* α-cristobalite SiO2(101) with 4.9 single silanols per nm², O atom (in C4H13N2OZr; bonded to H and Zr; accepting an H bond from O) of the adsorbed product of the step O-Zr(NMe2)3* + H2O → O-Zr(NMe2)2(OH)* + HNMe2 (earlier: Zr(NMe2)4 binds at O-H and loses NMe2 as HNMe2), coverage 0.61 per nm²: PBEsol ΔSCF on r2SCAN+rVV10 geometries (remark: its lab check passed, but had no case like this; the product may have lower forms) O 1s binding energy (referenced to the vacuum level of the adsorbate-free surface, calibrated to one measured line) 537.42 eV, O 1s relative binding energy (substrate line set to zero) -0.53 eV
* hydroxylated monoclinic HfO2(-111) surface (2.3 terminal OH/nm², 2.3 bridging OH/nm²), surface O atom (bonded to Hf, and to Hf of the adsorbate; level with the adsorbate-free surface's top heavy atom) beside the adsorbed product of the step (O)2Hf(NEtMe)2* + H2O → (O)2Hf(NEtMe)(OH)* + HNEtMe (earlier: Hf(NEtMe)4 binds at O-H and loses NEtMe as HNEtMe, then the grafted group loses NEtMe as HNEtMe to another O-H), adsorption density 0.76 nm⁻²: r2SCAN ΔSCF on r2SCAN+rVV10 geometries (remark: its lab check passed, but had no case like this; the product may have lower forms) O 1s binding energy (referenced to the vacuum level of the adsorbate-free surface, calibrated to one measured line) 534.60 eV, O 1s relative binding energy (substrate line set to zero) -0.60 eV, initial-state O 1s chemical shift referenced to the substrate signal -0.70 eV, final-state contribution to the O 1s core-level shift relative to the substrate peak 0.10 eV